DFT results

r2SCAN+U run on ZrCo2Ge4O12 in #125 finished: largest spin moment within a sphere = 2.62 μB, mean spin splitting in the top 1 eV of filled states = 0.016 eV, mean spin splitting in the bottom 1 eV of empty states = 0.019 eV, best other order less best altermagnet = 0.3 meV per magnetic atom
r2SCAN run on SnCeOS2 in #129 finished: site moments (Ce) = 0.59 μB